Calculated properties

Compound & Symmetry & System & Method & Remark & Formation energy [eV per atom] & experiment \\
\hline
indium antimonide & - & - & PET-MAD-S 1.6 (machine-learned potential) & - & -0.24 & formation enthalpy -30.5 kJ/mol, or -0.158 eV/atom (298.15 K) \\
Al$_4$Ni$_3$Ru$_2$Ti & #99 & - & AM05 & doubtful: it includes the strain energy of another functional's geometry & -0.66 & - \\
AlCuZr$_2$ & #123 & - & SevenNet-l3i5 (machine-learned potential) & - & -0.31 & - \\
Mg$_4$BC & #164 & P-3m1-ordered, unlike-pair fraction 0% & DFT-r2SCAN & - & 0.26 & - \\
NiRhVTa$_5$ & #1 & P1-ordered, unlike-pair fraction 50% & DFT-HSE06 & doubtful: it includes the strain energy of another functional's geometry & -0.21 & - \\
AgAu & #11 & - & optPBE-vdW & - & -0.06 & Ag0.5Au0.5 (alloy, Fm-3m): formation enthalpy -0.95 kcal/mol, or -0.0412 eV/atom (solid solution) \\
Bi$_2$InCo$_2$ & #11 & - & PET-OMat-S (machine-learned potential) & - & 0.21 & - \\
Sn$_3$S$_3$Se$_2$Te & #156 & - & MS1 & doubtful: it includes the strain energy of another functional's geometry & -0.28 & - \\